Sc4C3 (I-43d) was studied in r2SCAN, where its orientationally averaged coefficient of linear thermal expansion αL at room temperature from fully quasiharmonic r²SCAN calculations equals 9.3 10⁻⁶/K and its degree of cancellation of the positive thermal expansivity contribution by negative-γ phonon modes at room temperature (r2SCAN meta-GGA) equals 0.00 %.
Within r2SCAN, Gd3InO6 (R-3) is found to have an orientationally averaged coefficient of linear thermal expansion αL at room temperature from fully quasiharmonic r²SCAN calculations of 6.5 10⁻⁶/K and a degree of cancellation of the positive thermal expansivity contribution by negative-γ phonon modes at room temperature (r2SCAN meta-GGA) of 3 %.
trigonal MgAl2Si2 (P-3m1, No. 164) was studied in r2SCAN, where its orientationally averaged coefficient of linear thermal expansion αL at room temperature from fully quasiharmonic r²SCAN calculations equals 14.6 10⁻⁶/K and its degree of cancellation of the positive thermal expansivity contribution by negative-γ phonon modes at room temperature (r2SCAN meta-GGA) equals 0.00 %.
Within r2SCAN, rhombohedral Al6MoO12 (R-3, No. 148) is found to have an orientationally averaged coefficient of linear thermal expansion αL at room temperature from fully quasiharmonic r²SCAN calculations of 7.8 10⁻⁶/K and a degree of cancellation of the positive thermal expansivity contribution by negative-γ phonon modes at room temperature (r2SCAN meta-GGA) of 0.00 %.
Within r2SCAN, UMn (I213) is found to have an orientationally averaged coefficient of linear thermal expansion αL at room temperature from fully quasiharmonic r²SCAN calculations of 15.7 10⁻⁶/K and a degree of cancellation of the positive thermal expansivity contribution by negative-γ phonon modes at room temperature (r2SCAN meta-GGA) of 6 %.
Within r2SCAN, orthorhombic FeSiB (Cmcm, No. 63) is found to have an orientationally averaged coefficient of linear thermal expansion αL at room temperature from fully quasiharmonic r²SCAN calculations of 10.8 10⁻⁶/K, a degree of cancellation of the positive thermal expansivity contribution by negative-γ phonon modes at room temperature (r2SCAN meta-GGA) of 2 % and an Eα² at room temperature (Young's modulus E, mean linear CTE α from r2SCAN) of 24.1 J/(m³ K²).
forsterite (Mg2SiO4) (Pnma) was studied in r2SCAN, where its orientationally averaged coefficient of linear thermal expansion αL at room temperature from fully quasiharmonic r²SCAN calculations equals 9.4 10⁻⁶/K and its degree of cancellation of the positive thermal expansivity contribution by negative-γ phonon modes at room temperature (r2SCAN meta-GGA) equals 0.00 %. Experimentally, Mg2SiO4 (Pnma) has a linear thermal expansion coefficient of 10 10⁻⁶/K (forsterite, technical insulator ceramic).
Within r2SCAN+rVV10, niningerite (magnesium monosulfide) is found to have an orientationally averaged coefficient of linear thermal expansion αL at room temperature from fully quasiharmonic r²SCAN calculations of 16.2 10⁻⁶/K and a degree of cancellation of the positive thermal expansivity contribution by negative-γ phonon modes at room temperature (r2SCAN meta-GGA) of 0.00 %. In the lab, it shows a linear thermal expansion coefficient of 14.6 10⁻⁶/K (cubic).
Within r2SCAN, tetragonal ScNiBC (P4/nmm, No. 129) is found to have an orientationally averaged coefficient of linear thermal expansion αL at room temperature from fully quasiharmonic r²SCAN calculations of 7.6 10⁻⁶/K and a degree of cancellation of the positive thermal expansivity contribution by negative-γ phonon modes at room temperature (r2SCAN meta-GGA) of 0.00 %.
Within r2SCAN, trigonal Cd2MnTe3 (P3m1, No. 156) is found to have an orientationally averaged coefficient of linear thermal expansion αL at room temperature from fully quasiharmonic r²SCAN calculations of 5.5 10⁻⁶/K and a degree of cancellation of the positive thermal expansivity contribution by negative-γ phonon modes at room temperature (r2SCAN meta-GGA) of 49 %.
Within r2SCAN, cubic Hf3Ni3Sb4 (I-43d, No. 220) is found to have an orientationally averaged coefficient of linear thermal expansion αL at room temperature from fully quasiharmonic r²SCAN calculations of 11.2 10⁻⁶/K and a degree of cancellation of the positive thermal expansivity contribution by negative-γ phonon modes at room temperature (r2SCAN meta-GGA) of 0.00 %.